Computed values

Compound, System, Method, Remark, Result
amorphous InGaZnO4 (a-InGaZnO4), "O atom (neighbours Ga at 1.88 Å (which has 4 O), Zn at 2.06 Å (6 O), Ga at 2.15 Å (5 O), In at 2.18 Å (5 O)), defect-free, melt-quenched sample 7, broadened by 1 eV, energy scale aligned to the experimental peak of ZnO", r²SCAN with half a core hole, such values missed their lab check; a learned potential made the glass, "X-ray absorption onset E_onset at the O K edge (0.25 Mb criterion) 531.97 eV; E_centroid (O K-edge XAS, 528–548 eV) 539.01 eV; position of the 1st of 5 absorption peaks at the O K edge 534.0 eV; O K-edge absorption peak energy (2nd of 5 peaks) 536.9 eV; O K-edge XANES peak position (peak 3 of 5) 540.0 eV; O K-edge XANES peak energy (peak 4 of 5) 541.9 eV"
amorphous oxide with a metal composition of In:Ga:Zn = 3:1:2, "O atom (neighbours Ga at 1.84 Å (which has 4 O), Zn at 1.94 Å (5 O), In at 2.33 Å (5 O), In at 2.36 Å (6 O)), defect-free, melt-quenched sample 2, broadened by 1 eV, energy scale aligned to the experimental peak of ZnO", r²SCAN with half a core hole, such values missed their lab check; a learned potential made the glass, "X-ray absorption onset E_onset at the O K edge (0.25 Mb criterion) 532.09 eV; E_centroid (O K-edge XAS, 528–548 eV) 538.90 eV; position of the 1st of 4 absorption peaks at the O K edge 533.6 eV; O K-edge absorption peak energy (2nd of 4 peaks) 535.3 eV; O K-edge XANES peak position (peak 3 of 4) 538.8 eV; O K-edge XANES peak energy (peak 4 of 4) 547.0 eV"
amorphous In-Ga-Zn oxide (In:Ga:Zn = 10:1:1), "O atom (neighbours In at 2.06 Å (which has 5 O), In at 2.08 Å (6 O), In at 2.13 Å (5 O)), defect-free, quenched sample 1, 1 eV broadening, energy scale calibrated to ZnO's measured peak", LAK with a full core hole on r²SCAN geometries, such values missed their lab check; a learned potential made the glass, "X-ray absorption onset E_onset at the O K edge (0.25 Mb criterion) 531.45 eV; E_centroid (O K-edge XAS, 528–548 eV) 538.60 eV; position of the 1st of 3 absorption peaks at the O K edge 533.3 eV; O K-edge absorption peak energy (2nd of 3 peaks) 538.5 eV; O K-edge XANES peak position (peak 3 of 3) 544.0 eV"
amorphous In-Ga-Zn oxide (In:Ga:Zn = 3:1:1), "O atom (neighbours Ga at 1.89 Å (which has 5 O), In at 2.03 Å (4 O), In at 2.17 Å (5 O); 2.61 Å from the defect) at an O vacancy (charge +2; the missing O was bonded to 4 In; nearest metals In at 2.4 Å, Ga at 2.4 Å, In at 2.6 Å, In at 2.7 Å and In at 2.7 Å), 1 eV broadening, energy scale calibrated to ZnO's measured peak", LAK with a full core hole on r²SCAN geometries, such values missed their lab check; a learned potential made the glass; the structure isn't a minimum in HSE06, "X-ray absorption onset E_onset at the O K edge (0.25 Mb criterion) 531.54 eV; E_centroid (O K-edge XAS, 528–548 eV) 538.17 eV; position of the 1st of 3 absorption peaks at the O K edge 533.0 eV; O K-edge absorption peak energy (2nd of 3 peaks) 538.1 eV; O K-edge XANES peak position (peak 3 of 3) 541.7 eV"
amorphous oxide with a metal composition of In:Ga:Zn = 1:1:4, "O atom (neighbours In at 2.15 Å (which has 6 O), In at 2.19 Å (6 O), In at 2.36 Å (6 O), Zn at 2.39 Å (5 O)), defect-free, melt-quenched sample 4, broadened by 1 eV, energy scale aligned to the experimental peak of ZnO", r²SCAN with half a core hole, such values missed their lab check; a learned potential made the glass, "X-ray absorption onset E_onset at the O K edge (0.25 Mb criterion) 531.08 eV; E_centroid (O K-edge XAS, 528–548 eV) 537.53 eV; position of the 1st of 2 absorption peaks at the O K edge 532.9 eV; O K-edge absorption peak energy (2nd of 2 peaks) 536.5 eV"
amorphous InGaO_x (In/Ga = 1/1), "O atom (neighbours Ga at 2.11 Å (which has 5 O), In at 2.11 Å (6 O), In at 2.22 Å (5 O), In at 2.28 Å (7 O)), defect-free, melt-quenched sample 4, broadened by 1 eV, energy scale aligned to the experimental peak of ZnO", LAK with a full core hole on r²SCAN geometries, such values missed their lab check; a learned potential made the glass, "X-ray absorption onset E_onset at the O K edge (0.25 Mb criterion) 531.73 eV; E_centroid (O K-edge XAS, 528–548 eV) 538.07 eV; position of the 1st of 2 absorption peaks at the O K edge 533.6 eV; O K-edge absorption peak energy (2nd of 2 peaks) 538.0 eV"
amorphous oxide with a metal composition of In:Ga:Zn = 1:1:2, "O atom (neighbours Zn at 1.95 Å (which has 5 O), Zn at 1.99 Å (4 O), In at 2.10 Å (5 O), Zn at 2.12 Å (4 O)), defect-free, melt-quenched sample 3, broadened by 1 eV, energy scale aligned to the experimental peak of ZnO", LAK with a full core hole on r²SCAN geometries, such values missed their lab check; a learned potential made the glass, "X-ray absorption onset E_onset at the O K edge (0.25 Mb criterion) 531.96 eV; E_centroid (O K-edge XAS, 528–548 eV) 538.46 eV; position of the 1st of 3 absorption peaks at the O K edge 534.4 eV; O K-edge absorption peak energy (2nd of 3 peaks) 539.3 eV; O K-edge XANES peak position (peak 3 of 3) 545.8 eV"
amorphous oxide with a metal composition of In:Ga:Zn = 1:3:2, "O atom (neighbours Ga at 1.80 Å (which has 4 O), Ga at 1.83 Å (4 O), Ga at 2.34 Å (5 O); 2.99 Å from the defect) at an O vacancy (charge +2; the missing O was bonded to 1 Ga and 2 Zn; nearest metals Zn at 2.4 Å, Zn at 2.6 Å, Ga at 2.8 Å, Ga at 3.4 Å and Ga at 3.4 Å), 1 eV line broadening, absolute energy scale set by the measured peak of ZnO", r²SCAN with half a core hole, such values missed their lab check; a learned potential made the glass, "X-ray absorption onset E_onset at the O K edge (0.25 Mb criterion) 531.83 eV; E_centroid (O K-edge XAS, 528–548 eV) 539.13 eV; position of the 1st of 4 absorption peaks at the O K edge 534.0 eV; O K-edge absorption peak energy (2nd of 4 peaks) 537.1 eV; O K-edge XANES peak position (peak 3 of 4) 539.3 eV; O K-edge XANES peak energy (peak 4 of 4) 544.6 eV"